Computed values

Crystal & Symmetry & Functional & Bulk elastic modulus [GPa] \\
\hline
ordered Hf₀.₂Zr₀.₂Ti₀.₆N & R3m & MACE-MPA-0 (machine-learned potential) & 261 \\